PET-OMat-S (machine-learned potential) run on Al2CuRu (P4/mmm), -3% (100) biaxial strain, out-of-plane dimension fixed finished: lowest optical phonon at the zone centre (negative if imaginary) = 159.9 cm⁻¹
SCAN run on wurtzite BP finished: lowest optical phonon at the zone centre (negative if imaginary) = 237.0 cm⁻¹
SevenNet-0 (machine-learned potential) run on Ru2Co3Ni5 (P-6m2) finished: lowest optical phonon at the zone centre (negative if imaginary) = 32.02 cm⁻¹
MACE-MPA-0 (machine-learned potential) run on Al9NbTi2 (C2/m) finished: lowest optical phonon at the zone centre (negative if imaginary) = 142.9 cm⁻¹